a 5-layer stack of WS2 in AbA BcB AbA BcB AbA stacking, sites lettered from the bottom, anions in capitals by optB86b-vdW (remark: not checked against measurements) -> a (constrained to the monolayer lattice constant a_ML) 3.168 Å, E_b per interface 25.10 meV Å⁻², Δφ (electrostatic potential in vacuum, above minus below) 0.0 mV, perpendicular 2D polarization P_⊥ (positive from bottom to top) 0.000 pC/m